At the PBEsol on HSE06 geometries level, a nearest-neighbor V_O–La_Hf pair in monoclinic hafnium(IV) oxide (charge -2, spin 1/2, on the O site with 3 Hf at a mean 2.08 Å, about C1 symmetry, nucleus: Hf with 6 O at 2.03 to 2.31 Å, 3.24 Å from the atom with the most spin) (remark: hardly checked against measurements for such a metal; the orbital term is left out, and may be large; the isotropic part lacks core polarization) shows a ¹⁷⁷Hf Fermi contact hyperfine interaction of -0.17 MHz and a dipolar ¹⁷⁷Hf hyperfine coupling constant T (A∥ = a_iso + 2T) of -2.37 MHz.